{"compound": "hexagonal Mn2ZnC", "space_group": "P6_3/mmc, no. 194", "system": "(10-10) facet, 12.2 Å film", "method": "r2SCAN", "E_vac − E_F [eV]": 3.89}
{"compound": "ScAsTe", "system": "(010) surface slab, about 8 Å thick (on the ordered crystal's own axes), with P for the outermost As", "method": "HSE06", "calculated electronic band gap [eV]": 0.46}
{"compound": "rhombohedral Na4InRh3Se8", "space_group": "R-3m, no. 166", "method": "r2SCAN", "enthalpy of formation [eV/atom]": -0.86}
{"compound": "tetragonal Sc4RuAg3", "space_group": "P4/mmm, no. 123", "system": "neutral Vac(Sc) (13-fold site), 32-atom cell", "method": "r2SCAN", "density of electronic states g(E) within roughly 0.4 eV on either side of the Fermi level [states/eV per atom]": 0.759}
{"compound": "rhombohedral Mg5Ta3N8", "space_group": "R-3m, no. 166", "method": "HSE06", "density of electronic states g(E) within roughly 0.4 eV on either side of the Fermi level [states/eV per atom]": 0.136}
{"compound": "tetragonal Mg2AgAlS4", "space_group": "I-42m, no. 121", "system": "(100) facet, 8.5 Å film", "method": "PBEsol", "calculated electronic band gap [eV]": 1.63}
{"compound": "monoclinic GdRuO4", "space_group": "P2_1/c, no. 14", "method": "PBEsol", "remark": "not the ground state", "enthalpy of formation [eV/atom]": -2.08}
{"compound": "Bi4Ge3O12", "space_group": "I-43d", "system": "Pd substituting for Ge, 1 in 6", "method": "DD-r²SCANH", "remark": "doubtful", "calculated width of the largest electronic gap close to E_F [eV]": 2.368, "measured": "undoped Bi4Ge3O12 (eulytite, I-43d): band gap 4.1 eV (298 K, approximate value)"}
{"compound": "triclinic Fe3AlInSi3", "space_group": "P-1, no. 2", "method": "r2SCAN", "V/N [Å³/atom]": 12.8}
{"compound": "Sb4AsTe7", "space_group": "P-3m1", "method": "rVV10", "enthalpy of formation [eV/atom]": -0.06}
{"compound": "double perovskite Ca2OsInO6", "system": "neutral F(i), 40-atom cell, from the pure elements", "method": "r2SCAN", "remark": "not the ground state", "formation energy [eV]": -0.47}
{"compound": "triclinic Al6B2N2As5P", "space_group": "P1, no. 1", "method": "PET-OMat-S (machine-learned potential)", "bulk modulus [GPa]": 87}